| formula | space group | case | method | mean outward displacement of first-shell atoms from the defect site [Å] | maximum atomic displacement in the host lattice [Å] |
|---|---|---|---|---|---|
| Pb2SeTe | P-1 | neutral Se antisite on the Te site, calculated in a cell of 32 atoms | GGA-PBEsol | -0.103 | 0.133 |
| HfTi5N6 | P-3m1 | neutral Ti vacancy (site 3 of 3), 48-atom cell | GGA-PBEsol | 0.069 | 0.087 |
| Pt3S2Se4 | C2/m | neutral Se vacancy (site 1 of 2), 27-atom cell | PBE+D3(BJ) | -0.026 | 0.065 |
| TaWTe4 | P-6m2 | neutral W vacancy, 24-atom cell | rev-vdW-DF2 | -0.064 | 0.139 |